When a neutral Zr vacancy in a sheet of ZrS2Br2 (30-atom cell) is calculated with hybrid DFT (HSE06), the z_max − z_min of the atomic positions is 4.361 angstrom, the average outward displacement of the defect's nearest neighbors is -0.025 angstrom and the maximum host-atom displacement Δr_max is 0.659 angstrom.
When the neutral V(Se) defect (site 1 of 4) in a sheet of Pt₃Se₄Te₂ (27-atom cell) is calculated with DFT (r2SCAN), the z_max − z_min of the atomic positions is 2.910 angstrom, the average outward displacement of the defect's nearest neighbors is 0.051 angstrom and the maximum host-atom displacement Δr_max is 0.115 angstrom.
When a sheet of CuC4N2H4Cl2 (space group C2/m) (2 layers) is calculated with HSE06+D3, the z_max − z_min of the atomic positions is 9.915 angstrom and the average interlayer spacing is 5.984 angstrom.
We ran DFT (r2SCAN) on the neutral V(S) defect in a sheet of ruthenium monosulfide (RuS) (36-atom cell) and found that its z_max − z_min of the atomic positions is 2.481 angstrom, its average outward displacement of the defect's nearest neighbors is -0.016 angstrom and its maximum host-atom displacement Δr_max is 0.055 angstrom.
We ran DFT (r2SCAN) on the neutral V(Cu) defect in a sheet of copper(I) iodide (CuI) (36-atom cell) and found that its z_max − z_min of the atomic positions is 3.825 angstrom, its average outward displacement of the defect's nearest neighbors is -0.029 angstrom and its maximum host-atom displacement Δr_max is 0.177 angstrom.
When the Cl(S) defect (3-fold site) in a sheet of zirconium trisulfide (ZrS₃) (8.33% Cl) is calculated with DFT (r2SCAN), the z_max − z_min of the atomic positions is 5.973 angstrom, the average nearest-neighbor distance at the doped site is 2.596 angstrom and the per-atom area change ΔA/A0 is -1.651 %.
We ran DFT (r2SCAN) on the neutral S(Sb) defect (3-fold site) in a sheet of Sb₂AsS₂ (30-atom cell) and found that its z_max − z_min of the atomic positions is 3.055 angstrom, its average outward displacement of the defect's nearest neighbors is 0.158 angstrom and its maximum host-atom displacement Δr_max is 0.529 angstrom.
When an ultrathin sheet of HgHI (space group P1) (1 layer) is calculated with HSE06+D3, the z_max − z_min of the atomic positions is 9.084 angstrom, the unit cell dimension a is 4.330 angstrom and the cell length b is 4.331 angstrom.